## dissociative electron attachment to gas-phase BCl(OH) producing BCl⁻ and OH
CCSD(T)//ωB97X-D3(BJ) results
remark: not checked against measurements
thermochemical threshold at 0 K: 4.60 eV

## bare NiAl(110) surface, Cl atom (bonded to P; one of 3 alike) of intact adsorbed PCl3, coverage 1.08 per nm²
PBEsol ΔSCF on r2SCAN+rVV10 geometries results
remark: its lab check passed, but had no case like this; at best metastable, as a reacted form is lower
Cl 2p3/2 XPS peak position on a Fermi-referenced binding-energy scale calibrated with one measured line: 199.09 eV

## SiGe (F-43m) with a substitutional phosphorus concentration of 1.5×10²¹ cm⁻³ (6.25% of the germanium sublattice), ordered alloy, periodic array of neutral dopants, at the undoped r2SCAN lattice, no spin-orbit coupling
TASK on r2SCAN geometries results
remark: not checked against measurements
rigid-band Fermi level above the CBM of the pristine host at the same electron density: 0.369 eV
rigid-band density of states at the Fermi level of the undoped host at the same electron concentration: 6.4e+21 per eV per cm³

## gas-phase reaction [ZnMe(vinyl)]2 → 2 ZnMe(vinyl)
PBE0-D3(BJ) results
remark: not checked against measurements; the dimer is a loose pair
298 K dissociation enthalpy: 32.3 kJ/mol
ΔrS(298 K, 1 bar): 164 J/(mol K)

## diamond cubic Si [Fd-3m], interstitial F next to interstitial F, charge 0, C2h symmetry, local vibrational mode: the 2nd highest of 2 found about its light atoms, shared by the defect's F and F
DFT (r2SCAN) results
remark: further local modes may be missing
proportion of the vibrational mode's kinetic energy carried by one atom of the defect's fluorine pair: 0.27
fraction of the mode's kinetic energy on the other of the two defect F atoms: 0.24
mode KE fraction on one Si at 1.72 Å from defect F (higher of 2 values): 0.22
lesser of the fractional contributions to the mode kinetic energy from the 2 Si neighbours 1.72 Å away from the F of the defect: 0.20
displacement angle θ relative to ⟨100⟩ (one F of the two in the defect): 10 deg

## one Ni atom on free-standing monolayer 1H-MoS2 with two S vacancies, one in each face and as close as they can be, at 4% biaxial tension
r2SCAN+rVV10 results
remark: this method missed its lab check
E<sub>bind</sub> at the most favourable binding site, free-atom reference, positive when bound: 4.31 eV
saddle-point energy for passing through, measured from the free-atom limit: -3.96 eV
most favourable site energy per Ni atom relative to bulk Ni: 0.54 eV
energy change on moving one Ni atom from the bulk to the transition state for crossing the sheet: 0.89 eV
ΔE at the most stable site, relative to an adatom on the defect-free sheet: -0.87 eV
transition-state energy for passing through the sheet, relative to an adatom on the pristine sheet: -0.52 eV

## β-Si<sub>3</sub>N<sub>4</sub>(0001) covered with NH<sub>2</sub> (6.0 nm⁻²) and NH (6.0 nm⁻²), band of the antisymmetric Si-N stretch of NH bonded to two Si (mixed with the bend of NH bonded to two Si; one mode per cell) at the reacting site after the step N-H* + MoF6 → N-MoF5* + HF, 1.5 nm² cell
DFT (PBEsol) results
remark: not checked against measurements; the product may have lower forms; less sure, as it couples to atoms that were held
infrared band strength per cell for out-of-plane polarisation: 1.6 km/mol

## amorphous Ga-Zn oxide (Ga:Zn = 1:5), O atom (bonded to 1 Ga and 2 Zn at 1.84 to 1.96 Å), defect-free, quenched sample 1
HSE06 on r2SCAN geometries results
remark: such values missed their lab check; a learned potential made the glass; the sign means little, as η is near 1
C_Q(¹⁷O): -4.13 MHz

## ZnTe [F-43m], slip by 1/2[110] on (001), between atomic planes 1.53 Å apart
DFT (r2SCAN) results
remark: not checked against measurements
unstable stacking fault energy γ<sub>usf</sub> with in-plane relaxation also allowed: 1391 mJ/m²
u<sub>max</sub>/u<sub>slip</sub> on the γ-line, relaxed both normal to the plane and sideways: 0.5

## Mo–Lu pair (neutral atoms, isolated), lowest electronic state found, head-on collision, by centre-of-mass energy
scalar-relativistic LDA results
remark: not checked against measurements
turning-point distance for a collision energy of 1 eV: 1.762 Å
turning-point distance for a collision energy of 3 eV: 1.693 Å
turning-point distance for a collision energy of 10 eV: 1.553 Å
turning-point distance for a collision energy of 30 eV: 1.374 Å
turning-point distance for a collision energy of 100 eV: 1.141 Å
turning-point distance for a collision energy of 300 eV: 0.925 Å

## the gas-phase reaction Hf(OMe)4(AsH3) → Hf(OMe)4 + AsH3
PBE0-D3(BJ) results
reactant Hf-As distance to the leaving group: 3.603 Å
total Mayer-Wiberg bond order to the leaving ligand: 0.07
compliance-based force constant of the bond that breaks: 4 N/m
net charge on the dissociating ligand in the undissociated reactant from Bader analysis: 0.02 e
electronic bond dissociation energy without fragment relaxation: 19 kJ/mol

## gaseous WO2(OH)2, name: dihydroxodioxotungsten
ωB97X-D3(BJ) results
Hirshfeld atomic charge of W: 0.91 e
Hirshfeld net atomic charge of each oxygen atom bonded only to the central tungsten atom: -0.35 e
Hirshfeld group charge of each hydroxido ligand: -0.10 e